Computed values

Si on Ga's site near the interface of amorphous SiO2 on β-Ga2O3(-201) (depth 2.5 Å in β-Ga2O3 (from interface 1)) was studied in HSE06 (remark: one site in one model; shallow levels aren't counted), where its stable charge across the gap of β-Ga2O3 equals 1 e.

Sn on Ga's site near the interface of amorphous Al2O3 on β-Ga2O3(-201) (0.5 Å into the β-Ga2O3 from interface 1) was studied in HSE06 (remark: one site in one model; shallow levels aren't counted), where its stable charge across the gap of β-Ga2O3 equals 1 e.